DFT results

TASK run on an O vacancy near the interface of SiO2 on Si3N4, 1.5 Å into the amorphous SiO2 from interface 1, at a site bonded to 2 Si (remark: one site in one model; one charge is only metastable; includes a wider rearrangement of the stack; not converged with the cell's size; the same calculation in HSE06 missed its lab check) finished: (+2/0) charge transition level above the VBM of amorphous Si₃N₄ = -0.44 eV